DFT results

Q: What does r2SCAN give for a (013)-oriented surface of Fe4Ge4Ho3 (space group Immm, #71)?
A: The specific surface energy is 1.48 J/m^2.

Task: estimate the r2SCAN+rVV10 result for a (103)-oriented surface of HfPbS3 (space group Pnma, #62) (remark: perhaps lowered by a distortion).
Answer: specific surface energy 0.40 J/m^2

Q: What does r2SCAN give for the (10-10) surface of Ta5Al3C (space group P63/mcm)?
A: The specific surface energy is 2.35 J/m^2.

Q: What does r2SCAN give for the (110) surface of Ni6ZnSb (space group Fm-3m)?
A: The specific surface energy is 1.85 J/m^2.

Q: What does r2SCAN give for the (21-3) surface of Pt6Si5 (space group P21/m)?
A: The specific surface energy is 1.58 J/m^2.

Q: What does r2SCAN give for a (0001)-oriented surface of Ge2MnTe4 (space group R-3m, #166)?
A: The specific surface energy is 0.05 J/m^2.

Q: What does r2SCAN give for a (331)-oriented surface of MnPt7 (space group Fm-3m, #225)?
A: The specific surface energy is 1.99 J/m^2.

Task: estimate the r2SCAN+rVV10 result for a (101)-oriented surface of Cl2Hg (space group Pnma, #62).
Answer: specific surface energy 0.21 J/m^2

Task: estimate the r2SCAN result for the (132) surface of Na6HgBi5 (space group Cmmm).
Answer: specific surface energy 0.29 J/m^2

Task: estimate the r2SCAN+rVV10 result for a (10-11)-oriented surface of AlC2Ti3 MAX phase.
Answer: specific surface energy 2.57 J/m^2

Q: What does PBEsol give for the (310) surface of Hf4TiN4 (space group I4/m)?
A: The specific surface energy is 1.83 J/m^2.

Task: estimate the PBEsol result for a (01-12)-oriented surface of Li2O6WZr (space group R3, #146).
Answer: specific surface energy 0.92 J/m^2

Task: estimate the r2SCAN result for a (11-26)-oriented surface of Au2Sr3 (space group R-3, #148).
Answer: specific surface energy 0.54 J/m^2

Task: estimate the r2SCAN result for the (170) surface of CaRhSn2 (space group Cmcm).
Answer: specific surface energy 0.82 J/m^2

Q: What does r2SCAN give for the (010) surface of Ag3ZnIn (space group P-1)?
A: The specific surface energy is 0.73 J/m^2.

Q: What does r2SCAN give for a (114)-oriented surface of B4Fe2Ti (space group Immm, #71)?
A: The specific surface energy is 2.62 J/m^2.

Q: What does r2SCAN give for a (102)-oriented surface of Mg4PdSr (space group Pmma, #51)?
A: The specific surface energy is 0.72 J/m^2.

Q: What does r2SCAN give for a (100)-oriented surface of zircon-type CrO4Y?
A: The specific surface energy is 0.59 J/m^2.

Q: What does r2SCAN give for a (112)-oriented surface of F4LiLu (space group I41/a, #88)?
A: The specific surface energy is 0.65 J/m^2.

Q: What does r2SCAN give for a (001)-oriented surface of CsLa2NbO10Ti2 (space group P4mm, #99)?
A: The specific surface energy is 0.34 J/m^2.

Task: estimate the r2SCAN result for a (100)-oriented surface of AlTe4Y5 (space group I4/m, #87).
Answer: specific surface energy 0.68 J/m^2

Q: What does r2SCAN+rVV10 give for a (012)-oriented surface of Hg5Pb (space group Pmmn, #59)?
A: The specific surface energy is 0.52 J/m^2.

Q: What does r2SCAN give for a (11-20)-oriented surface of CdO5Zn4 (space group P3m1, #156)?
A: The specific surface energy is 0.95 J/m^2.

Q: What does r2SCAN give for the (100) surface of L10 TiGa (space group P4/mmm)?
A: The specific surface energy is 1.91 J/m^2.

Task: estimate the r2SCAN+rVV10 result for the (211) surface of N (space group P42/mnm).
Answer: specific surface energy 0.05 J/m^2

Task: estimate the r2SCAN+rVV10 result for the (001) surface of Cd4Se3S (space group I-42m).
Answer: specific surface energy 0.61 J/m^2

Task: estimate the r2SCAN result for a (0001)-oriented surface of Al4C4Ti (space group P-3m1, #164).
Answer: specific surface energy 1.16 J/m^2

Q: What does r2SCAN+rVV10 give for the (01-12) surface of Nb5Al2C3 (space group R-3m)?
A: The specific surface energy is 2.43 J/m^2.

Task: estimate the r2SCAN result for a (114)-oriented surface of Mg5S4Se (space group I4/mmm, #139).
Answer: specific surface energy 0.61 J/m^2

Q: What does r2SCAN give for a (102)-oriented surface of Ag2BeGeSe4 (space group I-4, #82)?
A: The specific surface energy is 0.43 J/m^2.

Task: estimate the r2SCAN result for the (114) surface of Ca4SnS5 (space group I4/mmm).
Answer: specific surface energy 0.51 J/m^2

Q: What does r2SCAN give for the (210) surface of MgPd2Sb (space group Fm-3m)?
A: The specific surface energy is 0.94 J/m^2.